DFT results

Compound, Space group, Case, Theory, Remark, Result
Mn_4 on TiN(111) whose next N layer is fully replaced by NH, -, most favorable lying-down configuration, r2SCAN+rVV10, an idealized termination, "shortest Mn-Mn internuclear distance in the cluster 2.83 Å; minimum distance to surface N atoms 2.08 Å; Q_Bader of the cluster 3.18 e; cluster-projected net spin moment, Hirshfeld scheme 0.6 μB; adhesion energy from a single-point free-cluster reference at the supported geometry (positive if bound) 6.77 eV"
gaseous FeCl2(CO)4, -, name: tetracarbonyldichloroiron, binary-encounter-Bethe (BEB) theory on Hartree-Fock orbitals with an ωB97M-V threshold, not checked against measurements; Hartree-Fock's electronic state may differ from DFT's, maximum of the total ionization cross section σ_ion(E) for electron collisions 20.3 Å²; electron energy at the peak of the ionisation cross section 83 eV
pair of neutral S and Cl atoms in vacuum, -, "classical trajectories on the repulsive branch of the lowest potential curve found, at the stated c.m. energy", scalar-relativistic Hartree-Fock, not checked against measurements, transport cross section at 100 eV 3.32 Å²; transport cross section at 300 eV 1.86 Å²; transport cross section at 1000 eV 0.804 Å²; transport cross section at 3000 eV 0.343 Å²
fluorinated m-HfO₂(1̄11) slab with F coverage of 18.3 nm⁻², -, "one impact of a neutral 25 eV Ar atom, incident along the normal, aimed at a point 0.1 Å from the middle of the widest gap between the top atoms, on a line that passes 1.73 Å from F 1.0 Å above the top and 1.85 Å from F 0.3 Å above the top, slab at 0 K, at the moment of the greatest force on the projectile", r2SCAN+rVV10 on r2SCAN geometries, "not checked against measurements; one trajectory, not a mean", P.E. w.r.t. the resting slab and a non-interacting projectile 17.68 eV
Si₃₀C₁₀O₅₅H₃₀ supercell representing OSG (SiCOH) with 1 terminal methyl per 3 Si, -, "reaction Si-O + H2 → Si-H + H-O of one molecule with one Si-O bond, in the final state, for one site chosen for a low-lying TS (bond length 1.62 Å, attacked Si neighbors: 4 O, leaving O neighbors: 2 Si, Si–O–Si angle: 122°)", r2SCAN+rVV10, the glass is a bond-switching model, net Bader charge of the silicon atom under attack 3.11 e; Bader charge q(O) of the leaving atom -1.47 e; Bader charge of the molecule-derived attacking H -0.65 e; Bader charge on the transferred H atom 0.65 e
amorphous InGaZnO₄ with 6.9 OH/nm², -, "tricarbonyl(trimethylenemethane)ruthenium adsorbed on a full inhibitor layer of (dimethylamino)trimethylsilane (bound by SiMe3(NMe2) + H* → SiC3H9* + C2H7N; 3.4 per nm²), supercell area 1.16 nm², p_gas = 10 Pa", transition-state theory on rev-vdW-DF2//r2SCAN+rVV10, not checked against measurements; one patch of a glass that a learned potential made; the slab has a lower form; with estimated vibrations, "log10 of the equilibrium fractional coverage by the intact molecule at 250 °C, ignoring reactions -10.9"
IrAl, Pm3̄m, "antisite disorder, chemical long-range order 0.51 on a scale from 0 for random to 1 for ordered", r2SCAN on PBEsol geometries, "the lattice partly rebuilt itself on relaxing; a cell changed shape, which a film might not allow; not fully relaxed", density of states at the Fermi level 0.38 states/(eV atom); energy per atom relative to the perfect crystal 0.408 eV per atom
the gas-phase oxidative addition Ru(dmbd)(CO)2 + NH3 → RuH(dmbd)(NH2)(CO)2, -, "dmbd: 2,3-dimethylbutadiene", ωB97X-D3(BJ), -, Hirshfeld partial charge on the Ru atom of the first reactant 0.30 e; length of the reacting N–H bond in the second reactant 1.01 Å; Mayer bond index for the N-H bond that reacts in the second reactant 1.00; N Hirshfeld charge (reactant 2) -0.33 e
CF₂ adsorbed on the hydroxylated bixbyite Y₂O₃ (111) surface (3.1 bridging OH nm⁻²), -, "coverage 0.52 per nm², reacted: split into CO (with O from the surface, on Y) and 2 × F (on Y), 2 C-F bonds opened", RPBE-D3//r2SCAN+rVV10, not checked against measurements; other products may be lower, "reactive chemisorption energy, gas-phase reference (negative = exothermic) -4.86 eV"
amorphous In-Zn-O with In:Zn = 1:5, -, "O atom (neighbours Zn at 2.03 Å (which has 3 O), Zn at 2.03 Å (5 O), Zn at 2.05 Å (4 O), Zn at 2.10 Å (4 O), Zn at 2.23 Å (5 O); 2.54 Å from the defect) at interstitial H (charge -1; as H on metal; nearest metals Zn at 1.6 Å, Zn at 1.7 Å, Zn at 2.4 Å, Zn at 2.6 Å and Zn at 3.1 Å)", HSE06 on r2SCAN geometries, such values missed their lab check; a learned potential made the glass; usually not the lowest form at this charge, ¹⁷O C_Q 2.55 MHz; EFG tensor asymmetry 0.70
nickel monoaluminide, Pm3̄m, -, r2SCAN, not checked against measurements, bulk ballistic G/A along [111] (T = 300 K) 1.08 ×10¹⁵ S/m²
rutile tin dioxide, P4₂/mnm, yttrium dopant on a tin site, DD-RSH-CAM, a lower state may be missing; this method missed its lab check on levels, zero-phonon line for electron capture in charge state 0 2.38 eV; relaxation energy for electron capture in charge state 0 1.38 eV; average phonon energy ⟨ħω⟩ for electron trapping at a defect of charge 0 48 meV; lower-bound estimate of the Huang–Rhys parameter S for electron trapping in charge state 0 28.9; classical electron capture barrier ΔEb (initial charge 0) 0.18 eV; emission peak energy for radiative electron capture in charge state 0 0.99 eV
CoSi2, Fm-3m, "free-standing 1.13 nm thick (110) film, 6 atomic layers, with 5 F atoms/nm² adsorbed in an ordered layer on the top face, 300 K, current along [1-10]", RPBE on rescaled r2SCAN geometries, not checked against measurements, width-normalized ballistic conductance 8.40 G₀/nm; ballistic conductance per unit area 0.570 ×10¹⁵ S/m²; specific ballistic conductance (G/A) divided by its bulk value 0.728; fraction of bulk conductivity at the same constant scattering time 0.503; ballistic conductance normalised by that of the bare film for the same transport direction 0.892
gas-phase dissociative electron attachment e⁻ + Mg(NMe2)(OH) → Mg(NMe2) + OH⁻, -, -, ωB97M-V//ωB97X-D3(BJ), not checked against measurements, thermodynamic energy threshold E_thr at 0 K 3.01 eV
perovskite-type BaSnO₃, -, "(110)-oriented film under 0% biaxial strain, space group C2/m, pseudocubic axes with a ≤ b, single domain, 0 K, constant strain", LDA, not checked against measurements; its symmetry isn't settled, effective out-of-plane k value over ±1 MV/cm 20.5; out-of-plane ΔP at 1 MV/cm 1.72 μC cm⁻²; out-of-plane energy storage density at 1 MV/cm 0.86 J/cm³
reaction of [In(H₂O)₆]³⁺ with CHN₄⁻ in water to give [In(CHN₄)(H₂O)₅]²⁺ and H₂O, -, "ligand, in any protonation state: tetrazolate", r2SCAN-D4/SMD//B3LYP-D4 with 12 explicit outer waters, the same calculation in ωB97M-V/SMD missed its lab check; the method's mean absolute error on like measurements is 1.9 log units, log₁₀ K_bind (25 °C) 4.7